[r2SCAN+rVV10 shifted to the HSE06 gap] Ba2InSbS5 (space group Cmc21): refractive index na at 589 nm = 2.99, refractive index along the b axis at 589 nm = 2.69, refractive index along the c axis at 589 nm = 2.86
[DFT-r2SCAN] Pb4ZrSb3O13 (space group R3m): bare plasma frequency ωpl = 2.30 eV, root-mean-square Fermi velocity = 4.69 ×10⁵ m/s, ρλ = 45.7 ×10⁻¹⁶ Ω m², lowest plasma frequency ωp = 2.25 eV, ωp,max = 2.33 eV, resistivity–mean free path product along the best axis = 45.5 ×10⁻¹⁶ Ω m²
[r2SCAN shifted to the HSE06 gap] Ge3O4 (space group P42/mbc): photon energy hν at the 1 per micron onset of direct absorption = 3.24 eV, calculated E_onset − Eg = 0.06 eV, photon energy hν at the 10 per micron onset of direct absorption = 3.71 eV, direct absorption coefficient at 589 nm = 0.00 per μm, limiting efficiency of a 0.5-micrometre-thick solar cell based on the direct absorption spectrum = 2.4 %
[DFT-r2SCAN] ZrTi5N6 (space group C2/m): average net Bader charge per Zr atom = 2.06 e, average net Bader charge per Ti atom = 1.82 e, average net Bader charge per N atom = -1.86 e
[r2SCAN+rVV10] La2RuSe (space group P4mm): average net Bader charge per La atom = 1.38 e, average net Bader charge per Ru atom = -1.44 e, average net Bader charge per Se atom = -1.33 e
[DFT-r2SCAN] YbMgGe (space group Pnma): average interband ε₂ between 800 and 2500 nm = 15
[DFT-r2SCAN] Y2SnGe2 (space group P4/mbm): ⟨V_Bader⟩(Y) = 16.8 Å^3, ⟨V_Bader⟩(Sn) = 30.1 Å^3, ⟨V_Bader⟩(Ge) = 26.2 Å^3
[DFT-r2SCAN] CaPd2Sb (space group R-3m): abs(CQ) for Pd = 145 MHz, position of the highest-frequency peak in the palladium NQR spectrum = 43.6 MHz, EFG tensor eigenvalue Vzz for Sb = 2.38 ×10²¹ V/m², EFG asymmetry parameter η at the Sb site = 0.00, abs(CQ) for Sb = 31.3 MHz, position of the highest-frequency peak in the antimony NQR spectrum = 9.39 MHz